Task: estimate the DFT (PBEsol) result for carbon at the nitrogen position (C_N) (next to 1 Hf and 5 Ti) in ordered Hf0.5Ti2.5N2 in P-1 (on 1 of 12 sublattice sites).
Answer: substitution energy 1.87 eV